Calculated properties

Compound, Case, Method, Remark, log10 of the prefactor of desorption of the gaseous product in s⁻¹ at 250 °C
amorphous SiO2 with 4.1 OH per nm², "reaction O-H* + Ru(EtCp)2 → O-Ru(EtCp)* + EtCpH (Ru(EtCp)2 = bis(ethylcyclopentadienyl)ruthenium) at a full inhibitor layer of 2,2,6,6-tetramethyl-3,5-heptanedione (enol) (bound by Hthd + OH* → C11H19O2* + H2O; 1.4 per nm²), 1.45 nm² cell, gas at 10 Pa", transition-state theory on r²SCAN+rVV10, not checked against measurements; one patch of a glass that a learned potential made; the reference layer relaxed to a lower form; the slab has a lower form; with estimated vibrations, 20.5
clean (110) facet of Mo, "reaction [CHO2]* + Mo(CO)6 → [CHO2]Mo(CO)5* + CO at a full inhibitor layer of HCOOH (bound by HCOOH → CHO2* + ½ H2; 7.2 per nm²), less one molecule per cell,, 1.54 nm² cell, gas at 10 Pa", transition-state theory on r²SCAN+rVV10, not checked against measurements; with estimated vibrations, 19.0